Task: estimate the DFT-HSE06 result for Ag₇HgAl₄ in P1 (pair in the close arrangement) (remark: doubtful: it includes the strain energy of another functional's geometry).
Answer: interaction energy of the pair (negative for attraction) 0.147 eV

Task: estimate the DFT-HSE06 result for Zr13Re2Te12 in P1 (close pair) (remark: doubtful: it includes the strain energy of another functional's geometry).
Answer: interaction energy of the pair (negative for attraction) 0.983 eV

Task: estimate the DFT-HSE06 result for La₆Ag₆BiSb₅ in P6̄2m (pair in the close arrangement) (remark: doubtful: it includes the strain energy of another functional's geometry).
Answer: interaction energy of the pair (negative for attraction) -0.013 eV

Q: What does PET-OMat-S (machine-learned potential) give for Ni₁₂CrGe₅ in P6̄2m (far configuration)?
A: The interaction energy of the pair (negative for attraction) is 0.039 eV.

Task: estimate the DFT-HSE06 result for Ga₆Al₃As₅TeSb₃ in P3 (far configuration) (remark: doubtful: it includes the strain energy of another functional's geometry).
Answer: interaction energy of the pair (negative for attraction) 0.054 eV

Q: What does DFT-r2SCAN give for Ni₈PtSi₃ in P1 (far configuration) (remark: doubtful: the cells may differ in a second way, such as a distortion that only some of them made, so their differences needn't come from the stated change)?
A: The interaction energy of the pair (negative for attraction) is -0.250 eV.

Q: What does PET-MAD-S 1.6 (machine-learned potential) give for In₆Ga₂P₂As₅Te in Cm (pair in the close arrangement)?
A: The interaction energy of the pair (negative for attraction) is 0.582 eV.

Q: What does HSE03 give for Zr₆Si₂O₁₅F in Cm (far configuration) (remark: doubtful: it includes the strain energy of another functional's geometry)?
A: The interaction energy of the pair (negative for attraction) is -0.901 eV.

Task: estimate the DFT-r2SCAN result for MgCd₅Zn₆S₉Se₃ in Cm (pair in the close arrangement).
Answer: interaction energy of the pair (negative for attraction) 0.019 eV

Task: estimate the HISS result for Ti₈PbO₉ in R3m (pair in the close arrangement) (remark: doubtful: it includes the strain energy of another functional's geometry).
Answer: interaction energy of the pair (negative for attraction) -0.043 eV

Q: What does vdW-DF2 give for Au₆Ag₁₅Zn₁₀Ni₂ in Cm (pair in the close arrangement) (remark: doubtful: it includes the strain energy of another functional's geometry)?
A: The interaction energy of the pair (negative for attraction) is 0.328 eV.

Task: estimate the CAM-B3LYP+SOC result for InGa₅AlSb₇ in P1 (middle one of the dopant pairs) (remark: doubtful: it includes the strain energy of another functional's geometry).
Answer: interaction energy of the pair (negative for attraction) -0.046 eV

Task: estimate the HSE12 result for K₈BC₇ in P2 (far configuration) (remark: doubtful: it includes the strain energy of another functional's geometry).
Answer: interaction energy of the pair (negative for attraction) 0.009 eV

Task: estimate the DFT-HSE06 result for Mg₂Zn₄S₅N in Cm (middle one of the dopant pairs) (remark: doubtful: it includes the strain energy of another functional's geometry).
Answer: interaction energy of the pair (negative for attraction) -0.205 eV

Task: estimate the PET-OMAD-S (machine-learned potential) result for Mg₂Zn₅CdSe₈ in P1 (pair in the close arrangement).
Answer: interaction energy of the pair (negative for attraction) -0.052 eV

Q: What does CHGNet 0.3.0 (machine-learned potential) give for Cd3Zn6Se3AsTe5 in Cm (middle pair)?
A: The interaction energy of the pair (negative for attraction) is 0.020 eV.

Q: What does DFT-PBEsol give for Sc₆FeRu₈Sn₃ in P3̄1m (far configuration) (remark: doubtful)?
A: The interaction energy of the pair (negative for attraction) is 0.066 eV.

Task: estimate the r²SCAN+SOC result for Ba₃Ti₃PO₈ in Cm (pair in the close arrangement) (remark: doubtful: it includes the strain energy of another functional's geometry).
Answer: interaction energy of the pair (negative for attraction) -4.133 eV

Q: What does DFT (LDA) give for Ga2Al5GeSb8 in C2 (far pair) (remark: doubtful: it includes the strain energy of another functional's geometry)?
A: The interaction energy of the pair (negative for attraction) is -0.058 eV.

Task: estimate the HSE06+D3(BJ) result for ZrMo3S7Cl in P1 (far pair) (remark: doubtful: it includes the strain energy of another functional's geometry).
Answer: interaction energy of the pair (negative for attraction) 1.835 eV

Q: What does HISS give for Be₆Nb₈V in P4/mbm (middle one of the dopant pairs) (remark: doubtful: it includes the strain energy of another functional's geometry)?
A: The interaction energy of the pair (negative for attraction) is -0.024 eV.

Task: estimate the CAM-B3LYP+SOC result for Ga₈Al₄As₂BiSb₉ in Pm (pair in the close arrangement) (remark: doubtful: it includes the strain energy of another functional's geometry).
Answer: interaction energy of the pair (negative for attraction) 0.007 eV

Q: What does DFT-PBEsol give for Ga₇SeN₈ in Cm (middle one of the dopant pairs)?
A: The interaction energy of the pair (negative for attraction) is -1.307 eV.

Task: estimate the DFT-HSE06 result for Ti₉Ge₂Te₁₆ in C2/m (middle one of the dopant pairs) (remark: doubtful: it includes the strain energy of another functional's geometry).
Answer: interaction energy of the pair (negative for attraction) 0.124 eV